BaCaLaNbO6 in Cm by r2SCAN -> Ba–neighbour distance averaged over the 5 closest atoms 2.730 Å, Ca–neighbour distance averaged over the 5 closest atoms 2.414 Å
BaSrLaTaO6 in Cm by r2SCAN -> Ba–neighbour distance averaged over the 5 closest atoms 2.748 Å, Sr–neighbour distance averaged over the 5 closest atoms 2.592 Å
BaBiO6SrTa in Cm by r2SCAN -> Ba–neighbour distance averaged over the 5 closest atoms 2.751 Å, Sr–neighbour distance averaged over the 5 closest atoms 2.585 Å
Ba2LaHfO6 in C2/m by r2SCAN -> Ba–neighbour distance averaged over the 5 closest atoms 2.771 Å